First-principles data

Task: estimate the PET-OMAD-S (machine-learned potential) result for rhombohedral Cu5Ag (R32).
Answer: formation energy 0.07 eV per atom

Q: What does MACE-MPA-0 (machine-learned potential) give for trigonal Mo2Ti3Nb4 (P-3m1)?
A: The formation energy is -0.04 eV per atom.

Task: estimate the DFT-r2SCAN result for tetragonal RhPdSc2 (P4/mmm).
Answer: formation energy -1.00 eV per atom

Task: estimate the BLYP result for Na3AuTe2 (R-3c) (remark: doubtful: it includes the strain energy of another functional's geometry).
Answer: formation energy -0.90 eV per atom

Q: What does DFT-r2SCAN give for trigonal Ir2SrO6 (P-31m)?
A: The formation energy is -1.39 eV per atom.

Q: What does MS1 give for trigonal VTi3C2Si2 (P3m1)?
A: The formation energy is -0.70 eV per atom.

Task: estimate the DFT (LDA) result for Co4Zn (I4/m) (remark: doubtful: it includes the strain energy of another functional's geometry).
Answer: formation energy 0.06 eV per atom

Q: What does DFT-PBEsol give for trigonal InNaS2 (P3m1)?
A: The formation energy is -0.85 eV per atom.